DFT results

With WC, we obtain for LiSiNO (Pmmn, #59) a calculated energy band gap of 4.0 eV.
With HISS, we obtain for HgBa₂S₃ (Pnma, #62) a calculated energy band gap of 2.7 eV.